Simulation summary

formula	space group	system	method	remark	result
MnAg₂Si₂O₆	Fdd2, #43	-	PBE+U	-	net moment 0.5 μB/atom
MoNb	Imma, #74	-	PET-MAD-S 1.6 (machine-learned potential)	-	volume 17 Å³/atom
HfSnN2F2	P-4m2	-	GW (G₀W₀@PBEsol)	-	calculated smallest direct gap 2.792 eV
ordered CdS₀.₄Se₀.₆	I-4m2, #119	-	PBE	-	volume 28 Å³/atom
Pb4TeSeS2	Fmm2	-	SevenNet-0 (machine-learned potential)	-	volume 33 Å³/atom
MnLiKS₂	I-4m2, #119	-	PBEsol	not the ground state	bulk modulus 30 GPa
SnGe	F-43m	-	LDA	-	density 5.749 g/cm³; mean distance to the nearest neighbour 2.618 Å; lattice constant a 6.047 Å; shortest distance from Sn to another atom 2.618 Å
CoCd₂Cs₃F₉	Amm2, #38	-	r²SCAN	-	calculated gap between filled and empty bands at the mesh's k-points, which can be wider than the band gap (0 if under 0.1 eV) 1.78 eV
GaBNP	P3m1, #156	P = 4 GPa	vdW-DF-C09	-	density of states within about 0.2 eV of the Fermi level 0.159 states/eV per atom; mean Fermi velocity 12.12 10⁵ m/s
Ag6AsPO8	P23	-	PBEsol	-	volume 14 Å³/atom
ordered W₀.₅Mo₀.₅N	P3m1, #156	-	SCAN	-	density of states within about 0.2 eV of the Fermi level 0.610 states/eV per atom
HfWO5	Pc	-	PET-OMat-S (machine-learned potential)	doubtful	volume 14 Å³/atom
CdBe₃O₄	Pm, #6	-	vdW-DF-cx	-	calculated smallest direct gap 1.691 eV
In3GaSb4	R3m	-	r²SCAN	-	energy of formation -0.2 eV/atom
In2Ga5As7	P1	+2.4% biaxial strain in the (100) plane	PET-MAD-S 1.6 (machine-learned potential)	-	energy relative to the unstrained cell 10.79 meV/atom; mean in-plane stress, positive in tension 2.811 GPa
SnTiN2	R-3m	at 5 GPa	PBE	-	density of states within about 0.2 eV of the Fermi level 0.172 states/eV per atom; mean Fermi velocity 2.780 10⁵ m/s
NiRb₃F₅	P4/mbm, #127	-	PBE+U	-	energy of formation -2.6 eV/atom
ZnMg₂O₃	C2/m, #12	-2% isotropic strain within the (001) plane	PET-MAD-S 1.6+D3(BJ) (machine-learned potential)	-	energy relative to the unstrained cell 8.824 meV/atom; mean in-plane stress, positive in tension -7.849 GPa
GaFeO₂Br₂	-	isolated sheet	PBEsol	-	energy of formation -1.2 eV/atom
GeSi₂N₄	Cc, #9	+1% isotropic strain within the (010) plane	rVV10	-	calculated smallest direct gap 2.985 eV
ZnBe₃O₄	Amm2, #38	-	PBE	-	mean electron mass 0.46 m_e
ferroelectric lithium niobate	-	uniaxially strained by -1.5% along [11-20]	r²SCAN	-	energy relative to the unstrained cell 1.323 meV/atom; uniaxial stress, positive in tension -2.685 GPa
Li₂NaSb	Fm-3m, #225	-	PBE+D4	without LO-TO splitting	top optical phonon 299 cm-1
Li₃NaH₈N₄	C2, #5	-	PET-MAD-S 1.6+D3(BJ) (machine-learned potential)	-	volume 9 Å³/atom